Calculated properties

Within optB88-vdW//rev-vdW-DF2, CH3Br adsorbed on Mo/N-terminated β-Mo2N(001) (remark: the same calculation in rev-vdW-DF2 missed its lab check) is found to have an adsorbate binding energy (negative = attractive) of -0.90 eV and an energy of formation from CH₄(g), HBr(g) and H₂(g) of -0.17 eV. Within DFT-r2SCAN, oxygen vacancy (V_O) in amorphous indium gallium zinc oxide with In:Ga:Zn = 2:1:3 (averaged over the O sites of 1 In + 2 Ga type) (remark: a learned potential made the glass; not checked against measurements) is found to have an energy relative to the average O site, charge +2 of 0.13 eV. Within r²SCAN on HSE06 geometries, an Al–vacancy defect pair (AlGa–VGa) in InGaZnO₄ [P2/m, monoclinic] (Ga and Zn ordered in rows, charge -2, spin 1/2, about Cs symmetry, nucleus: Zn with 5 O at 1.99 to 2.08 Å, 2.08 Å from the atom with the most spin, mean of 2 alike) (remark: the sign means little, as η is near 1) is found to have a zinc-67 nuclear quadrupole coupling constant (NQCC) of -19.5 MHz. Within LAK ΔSCF on r²SCAN geometries, an O atom (neighbours Zn at 1.94 Å (which has 4 O), Zn at 1.97 Å (3 O), Zn at 2.07 Å (4 O), Zn at 2.17 Å (5 O); 2.73 Å from the defect) at an O vacancy (charge +2; the missing O was bonded to 1 In and 3 Zn; nearest metals Zn at 2.0 Å, Zn at 2.2 Å, In at 2.4 Å, Zn at 2.7 Å and Zn at 3.3 Å) in amorphous In-Zn oxide (In:Zn = 1:2) (remark: not checked against measurements; a learned potential made the glass; includes a lasting rearrangement of the glass; without the cell's charged background, about 0.2 eV higher per unit of positive charge) is found to have an O 1s binding energy relative to the average for oxygen in the defect-free film of 0.10 eV. Within PBE0-D3(BJ)//ωB97X-D3(BJ), the gas-phase ion-pair formation e⁻ + AlCl3(py) → AlCl2(py)⁺ + Cl⁻ + e⁻ (py: pyridine) (remark: not checked against measurements) is found to have a thermodynamic energy threshold E_thr at 0 K of 7.27 eV. Within optB88-vdW//rev-vdW-DF2, the reaction chain-C6* → CCCCC* + C* on Si-terminated IrSi(011) (axes b < a < c) (chain-C6: a chain of bare carbon atoms) (remark: not checked against measurements) is found to have a reaction energy E_rxn, non-interacting separate adsorbates of 1.42 eV. Within PBE0-D3(BJ)//ωB97X-D3(BJ), the gas-phase dissociative electron attachment e⁻ + AlMe2(OMe) → AlMe(OMe) + CH3⁻ (remark: not checked against measurements) is found to have a thermodynamic energy threshold E_thr at 0 K of 3.44 eV. Within r²SCAN + T-matrix and Boltzmann transport, Si-site Cr (CrSi) in 3C-SiC [F4̄3m, cubic] (net charge +2 per defect, number density 1 x 10^20/cm^3, scattering by free charge carriers excluded) (remark: this method missed its lab check on dopants that give free carriers; the defect's scattering is probably a little low) is found to have an average phonon-defect scattering rate at 2 THz due to force-constant changes only of 0.12 ns⁻¹, an average phonon-defect scattering rate at 3 THz due to force-constant changes only of 0.62 ns⁻¹, an average phonon-defect scattering rate at 4 THz due to force-constant changes only of 1.9 ns⁻¹, an average phonon-defect scattering rate at 6 THz due to force-constant changes only of 8.5 ns⁻¹, an average phonon-defect scattering rate at 8 THz due to force-constant changes only of 24 ns⁻¹ and an average phonon-defect scattering rate at 12 THz due to force-constant changes only of 63 ns⁻¹. the gas-phase reaction TiCp2(NMe2)2 → TiCp2H(NMe2) + MeN=CH2 was studied in PBE0-D3(BJ), where its imaginary frequency of the transition state (absolute value) equals 252 cm^-1, its dTS(C-H), breaking bond equals 1.389 angstrom, its dTS(Ti-N), breaking bond equals 2.974 angstrom and its Ti···H separation in the TS structure for the nascent bond equals 1.745 angstrom. An inhibitor layer of tris(dimethylamino)(methyl)silane (bound by SiMe(NMe2)3 + H* → SiC5H15N2* + C2H7N) on a-SiO₂ (4.1 OH/nm²) (grafting density 0.7 molecules/nm², 1.45 nm² simulation cell) was studied in r²SCAN+rVV10 (remark: one patch of a glass that a learned potential made; the slab has a lower form), where its fractional coverage based on van der Waals radii equals 0.31, its largest opening diameter equals 8.6 angstrom and its mean height of the topmost atoms of the molecules above the surface equals 3.5 angstrom. an O vacancy with added 2 H near the interface of nitrided SiO2 on the polar faces of 4H-SiC (0.9 Å into the amorphous SiO2 from interface 1, the Si face, (0001), of 4H-SiC against nitrided SiO2) was studied in DFT-HSE06 (remark: one site in one model; a metastable level; this method missed its lab check), where its trap energy ET − EV for the +2/+1 transition, with EV of 4H-SiC equals 1.59 eV. Within r²SCAN+rVV10, a slab model of the monoclinic ZrO₂ (1̄11) surface (P21/c, free-standing, 6 cation layers) (bare, doped with 1 Ge for Zr per 44 Å² cell, dopants in the second cation layer) (remark: not checked against measurements) is found to have an average effective coordination number of Ge of 5.5, a mean Ge bond distance of 1.922 angstrom, an average q_Bader(Ge) of 2.49 e and an avg. bond-vector change (far from dopants) of 0.04 angstrom. Within DFT-PBEsol, the band of the rock of NH2 bonded to Al (mixed with the Al-N stretch of NH2 bonded to Al; motion of the slab's own bonds; 4 modes per cell) at the reacting site before the step N-H* + Hf(NEtMe)4 → N-Hf(NEtMe)3* + HNEtMe on AlN(101̄0) with NH₂ and H coadsorbed one per site on all first-layer Al and N atoms respectively (A_cell = 0.9 nm²) (remark: not checked against measurements; less sure, as it couples to atoms that were held) is found to have an integrated IR absorption intensity per cell, polarised along the surface normal of 59 km/mol. the gas-phase oxidative addition of SiH₄ to MoBr₄ to form MoH(SiH₃)Br₄ was studied in ωB97X-D3(BJ) (remark: a species has a lower, rearranged form), where its Hirshfeld charge of the molybdenum atom in the product equals 0.48 e. The reaction HfCp(NMe2)3 → Hf(C5H5)(NMe2)2* + NMe2* (HfCp(NMe2)3 = (cyclopentadienyl)tris(dimethylamido)hafnium) at a full inhibitor layer of methanethiol (bound by MeSH → CH3S* + ½ H2; 8.1 per nm²) on W (110), bare (slab cell with a surface area of 1.48 nm²) was studied in optB88-vdW//r²SCAN+rVV10 (remark: not checked against measurements; a surface atom is drawn up, over an unknown barrier; from a constrained structure, not a true saddle), where its ETS − E(separated reactants) equals 4.95 eV, its activation energy Ea referenced to the adsorbed state equals 5.85 eV and its change in transition-state energy on inhibition, inhibited minus uninhibited, most favourable site on each surface equals 7.18 eV. Within ωB97M-V/SMD//B3LYP-D4, Si–N bond cleavage in Si(OH)₃-NHSiH₃ (silicon nitride cluster model) via acid hydrolysis with aqueous H₃O⁺ (associative attack at 1 molar etchant, with 3 more water molecules included explicitly) (remark: this method missed its lab check; ωB97M-V's Si-N barriers are far below those from measured etch rates) is found to have a Δ‡G at 25 °C (greatest increase from the reactants or any preceding local minimum) of 42.5 kJ mol⁻¹, a base-10 logarithm of the per-bond Eyring rate in s⁻¹ at 25 °C and an etchant concentration of 1 mol L⁻¹ of 5.3 and a log10 k_Eyring (second order, per bond, k in L mol⁻¹ s⁻¹, dilute limit, 25 °C) of 5.3. the aqueous cleavage of the Sn-O bond of Sn(OH)3-OIn(OH)2(H2O) (a cluster model of an oxide of In, Ga, Zn or Sn, such as IGZO or ITO) by OH⁻ (3 further explicit waters, etchant at 1 mol/L, hydrolysis) was studied in LC-ωPBE-D3(BJ)/SMD//B3LYP-D4 (remark: this method missed its lab check; includes the metal's uptake of water; the metal may hold too few waters; forms with a further bridge, which can be much lower, were left out), where its G_rel of the reactant complex (RC) at 25 °C, with the infinitely separated reactants set to zero equals -112.7 kJ mol⁻¹, its ΔG(separated reactants → TS) at 25 °C for Sn–O rupture equals -73.0 kJ mol⁻¹ and its free energy of the product complex with respect to the isolated reactants at 25 °C equals -74.3 kJ mol⁻¹. dissociation of adsorbed WO₂Cl into WOCl* and O* on Si-terminated t-WSi₂(112) (tetragonal) was studied in harmonic transition-state theory on RPBE//rev-vdW-DF2 (remark: the saddle has no imaginary mode on a rigid slab), where its log10 of the forward rate coefficient in s⁻¹ at 200 °C equals -0.3, its log10 of the forward rate coefficient in s⁻¹ at 300 °C equals 2.0 and its log10 of the forward rate coefficient in s⁻¹ at 400 °C equals 3.6. Within DFT-PBEsol, planar-constrained hexagonal h-AlN with 8.33% of the cations replaced by In (wz (0001) in-plane lattice, ε∥ = -2%, 1 SQS, Al₄₄In₄N₄₈) (remark: not checked against measurements) is found to have an a lattice parameter of 3.083 angstrom and a cell length c of 4.659 angstrom. Within rev-vdW-DF2, the reaction CH2OH* → CHOH* + H* on Mo(321) is found to have a dTS(C-H), breaking bond of 1.53 angstrom, a magnitude of the imaginary vibrational wavenumber at the saddle point, slab kept rigid of 933 cm^-1, a net charge on the adsorbate at the saddle point (Bader partitioning) of -0.84 e and a ZPE correction to the forward barrier of -0.16 eV. Within DD-PBE0 on HSE06 geometries, substitutional As (AsC) in diamond (C) (charge state 0, total spin 1/2, approximate point group C3v) (remark: the cell is far too small for this state) is found to have a total net spin on arsenic atoms of 0.08 electrons and a total net spin on carbon atoms of 0.92 electrons. Within harmonic transition-state theory on RPBE//rev-vdW-DF2, the reaction CO* → C* + O* on Ir(211) is found to have a log10 of the forward rate coefficient in s⁻¹ at 200 °C of -14.8, a log10 of the forward rate coefficient in s⁻¹ at 300 °C of -10.2, a log10 of the forward rate coefficient in s⁻¹ at 400 °C of -7.0, a log10 of the reverse rate coefficient in s⁻¹ per surface site at 300 °C, for unit coverages of the reacting species of 0.2 and a log₁₀ of the surface reaction probability per collision from the gas phase at 300 °C of -7.6. the gas-phase reaction between GeH₄ and CH₃ yielding GeH₃ and CH₄ by abstraction was studied in CCSD(T)//ωB97X-D3(BJ) (remark: the same calculation in ωB97M-V missed its lab check on activation energies; its basis overbinds saddles with such heavy atoms, so the barrier is probably too low), where its enthalpy of activation at 298 K (doublet pathway, from separated reactants) equals 24.0 kJ mol⁻¹. the gas-phase reaction Ir(hfac)(C2H4)2 → Ir(hfac)(C2H4) + C2H4 (hfac: hexafluoroacetylacetonato) was studied in a collision-limit estimate on ωB97M(2)//PBE0-D3(BJ) (remark: not checked against measurements), where its log10 of an upper bound on the high-pressure rate constant in s⁻¹ at 200 °C equals -7.8, its log10 of an upper bound on the high-pressure rate constant in s⁻¹ at 300 °C equals -3.0 and its log10 of an upper bound on the high-pressure rate constant in s⁻¹ at 400 °C equals 0.3.